First-principles data

[DFT (LDA)] ordered NiP0.5As0.5 (P-6m2, hexagonal), (11-20) facet, d_slab = 5.2 Å: surface energy = 1.51 J/m²
[DFT-PBEsol] Ta2Mo2AsP3 (Cm), (010) surface, 8.3 Å film: surface energy = 2.65 J/m²
[PET-OMat-S (machine-learned potential)] MnP-type AsCr, (010) facet, d_slab = 5.4 Å: surface energy = 1.44 J/m²
[SevenNet-0 (machine-learned potential)] CoFeNi (I4mm, tetragonal), (100) facet, d_slab = 3.7 Å: surface energy = 2.42 J/m²
[DFT-PBEsol] ordered In0.2Ga0.8P (Cm, monoclinic), (010) facet, d_slab = 3.9 Å: surface energy = 0.65 J/m²
[DFT-PBE] Ti2CN (P4/mmm), (110) surface, 8.5 Å film (remark: doubtful: it includes the strain energy of another functional's geometry): surface energy = 1.33 J/m²
[DFT-r2SCAN] O6ThTi2 (C2/m, monoclinic), (010) facet, d_slab = 7.6 Å: surface energy = 0.98 J/m²
[DFT-PBEsol] C2MoTa (P-6m2, hexagonal), (11-20) facet, d_slab = 7.4 Å: surface energy = 3.31 J/m²
[DFT-PBEsol] MoGe2 (Pnma), (001) surface, 17.1 Å film: surface energy = 2.44 J/m²
[PET-OMat-S (machine-learned potential)] hcp Ti, (10-10) facet, d_slab = 5.1 Å: surface energy = 1.81 J/m² [lab value: Ti (P63/mmc): mean surface energy = 1.7 J/m²]
[DFT-PBEsol] O4TiV (Cmmm, orthorhombic), (100) facet, d_slab = 6.4 Å (remark: doubtful: it includes the strain energy of another functional's geometry): surface energy = 0.42 J/m²
[MACE-MPA-0 (machine-learned potential)] α-cristobalite SiO2 (P41212), (100) surface, 5.1 Å film: surface energy = 0.66 J/m² [lab value: SiO2 (phase not stated): mean surface energy = 0.287 J/m²]
[rigid-ion Morse (force field)] ordered Sn0.5Ge0.5O2 (I41/a, tetragonal), (001) facet, d_slab = 8.2 Å: surface energy = 0.99 J/m²
[PW91] AgAl3 (C2/m, monoclinic), (010) facet, d_slab = 4.4 Å (remark: doubtful: it includes the strain energy of another functional's geometry): surface energy = 0.86 J/m²
[DFT-PBE] MnPbTiZn (Pmm2, orthorhombic), (110) facet, d_slab = 7.1 Å (remark: doubtful: it includes the strain energy of another functional's geometry): surface energy = 0.56 J/m²
[revPBE+D3(BJ)] ordered Si1.5Ge0.5C (I-4m2, tetragonal), (100) facet, d_slab = 9.8 Å (remark: doubtful: it includes the strain energy of another functional's geometry): surface energy = 1.55 J/m²
[DFT-r2SCAN] wurtzite GaN (P63mc), (10-10) surface, 5.6 Å film (remark: doubtful: it includes the strain energy of another functional's geometry): surface energy = 1.64 J/m²
[DFT-PBEsol] monoclinic Ag2CO3, (001) facet, d_slab = 14.8 Å: surface energy = 0.40 J/m²
[r²SCAN+D3(BJ)] bct In, (001) facet, d_slab = 6.7 Å (remark: doubtful: it includes the strain energy of another functional's geometry): surface energy = 0.52 J/m² [lab value: In (I4/mmm): mean surface energy = 0.6 J/m²]
[SevenNet-l3i5 (machine-learned potential)] N5Sb3 (Cmcm, orthorhombic), (001) facet, d_slab = 10.4 Å: surface energy = 1.33 J/m²
[revPBE+D3(BJ)] Ca2Cl3Br (P-6m2), (11-20) surface, 4.7 Å film (remark: doubtful: it includes the strain energy of another functional's geometry): surface energy = 0.19 J/m²
[revPBE] β-Co, (001) facet, d_slab = 15.6 Å (remark: doubtful: it includes the strain energy of another functional's geometry): surface energy = 2.32 J/m² [lab value: Co (Fm-3m): mean surface energy = 2.282 J/m² (high temperature, near melting point)]
[PET-OMat-S (machine-learned potential)] B2 RuAl (Pm-3m), (110) surface, 6.4 Å film: surface energy = 2.11 J/m²
[PET-OMat-S (machine-learned potential)] epsilon-FeSi (P213), (001) surface, 8.9 Å film: surface energy = 2.22 J/m²
[DFT (LDA)] rock salt CaO (Fm-3m, cubic), (001) facet, d_slab = 14.5 Å: surface energy = 0.89 J/m² [lab value: CaO (Fm-3m): mean surface energy = 1.37 J/m² (296 K, surface enthalpy from heat of dissolution of powder, heat of solution calorimetry)]
[PET-OMat-S (machine-learned potential)] N2TaW (Imm2, orthorhombic), (100) facet, d_slab = 7.2 Å: surface energy = 2.17 J/m²
[DFT-r2SCAN] fcc Ni, (111) facet, d_slab = 8.1 Å: surface energy = 2.12 J/m² [lab value: Ni (Fm-3m): mean surface energy = 1.86 J/m²]
[PET-MAD-S 1.6 (machine-learned potential)] WC-type TaC (P-6m2), (11-20) surface, 9.1 Å film: surface energy = 2.79 J/m² [lab value: TaC (phase not stated): mean surface energy = 1.29 J/m² (1373 K)]
[MACE-MPA-0 (machine-learned potential)] Cd4HgS5 (R3m), (11-20) surface, 4.1 Å film: surface energy = 0.23 J/m²
[PET-MAD-S 1.6 (machine-learned potential)] LaCu2Si2 (I4/mmm), (100) surface, 8.2 Å film: surface energy = 1.44 J/m²
[PET-OMat-S (machine-learned potential)] PbSe5Sn4 (I4/mmm, tetragonal), (100) facet, d_slab = 6.3 Å: surface energy = 0.45 J/m²
[DFT-PBEsol] ordered PtGe0.5Si0.5 (P21/m, monoclinic), (010) facet, d_slab = 5.5 Å (remark: doubtful: it includes the strain energy of another functional's geometry): surface energy = 1.63 J/m²